Formula  System  Theory  Remark  Result
a free-standing (111) film of 5 cation layers cut from non-polar orthorhombic (Pbcn) ZrO2  indexed on a 5.0 × 5.6 × 5.2 Å cell, with 4 H2O taken up on each face per 48 Å² cell  one-shot HSE06 on r2SCAN+rVV10 orbitals and geometries  the same calculation in r2SCAN+rVV10 missed its lab check; the Pbcn crystal isn't quite a minimum; the bare film is only metastable  mean H$_2$O uptake energy per molecule, relative to the adsorbate-free film (negative if downhill) -1.098 eV
freestanding (110)-oriented tetragonal Hf$_{0.5}$Zr$_{0.5}$O$_2$ (P42/nmc) thin film with a thickness of 6 cation layers  planes indexed in a 3.6 × 3.6 × 5.2 Å lattice, alternating hafnium and zirconium planes, NH replacing oxygen at 1 site(s) per 26 Å² on each face  LDA on r2SCAN+rVV10 geometries  not checked against measurements; the bare film is only metastable; it may have no barrier to the lower form; only metastable  surface functionalization energy per O replaced by NH (from the bare film, reactant NH$_3$, byproduct H$_2$O, negative if downhill) 0.810 eV
a free-standing (011) film of 4 cation layers cut from polar orthorhombic (Pca21) HfO2  polar axis c, with 3 H2O taken up on each face and 1 × (H⁺ taken off on the positive face and H⁺ added on the negative face) per 37 Å² cell  PBEsol on r2SCAN+rVV10 geometries  not checked against measurements; the bare film is only metastable  change in total energy per cell when the adsorbate-free film takes up H$_2$O (negative if stabilizing) -9.285 eV